First-principles data

According to GGA-PBE, the (11-20) surface of CoRh in P-6m2 (film 8.0 angstroms in thickness) has a surface energy γ of 2.27 J m⁻².
According to GGA-PBE, the (100) surface of LaSi2NbO8 in I-4m2 (film 10.3 angstroms in thickness) has a computed band gap of 2.43 eV.